Formula & Space group & Case & Functional & Remark & Surface energy [J/m²] \\
\hline
(010)-oriented CoCuSi$_{2}$ surface & Pmc2$_{1}$, orthorhombic & 11.3 Å thick film & WC & doubtful: it includes the strain energy of another functional's geometry & 2.03 \\